At the GGA-PBEsol level, intermetallic Nb2MoAu [P4/mmm] shows a bulk resistivity × MFP, directional mean of 8.542 10⁻¹⁶ Ω m², an in-plane ρλ product of 8.933 10⁻¹⁶ Ω m², a Voigt-Reuss-Hill Poisson ratio ν_VRH of 0.372, a longitudinal sound velocity vl (polycrystalline) of 4.946 km/s, a transverse wave speed cT in a polycrystalline solid of 2.230 km/s and a Debye characteristic temperature from elastic data of 292.1 K.

At the GGA-PBEsol level, intermetallic YAl2 [P6/mmm] (-1% (0001) biaxial strain) shows a lowest q = 0 optical phonon frequency ν_opt (minus sign if imaginary) of 150.3 1/cm.